Ti$_{2}$HfN (Cmmm, orthorhombic), substitutional silicon impurity at the titanium site ($\mathrm{Si_{Ti}}$), 1 of 18 replaced
functional: r2SCAN meta-GGA
substitution energy: 1.8 eV

vanadium platinum selenide (VPtSe4), substitutional phosphorus impurity at the selenium site (site 3 of 4) in a sheet, 3.12% P
functional: r2SCAN meta-GGA
remark: doubtful
electron affinity: 4.8 eV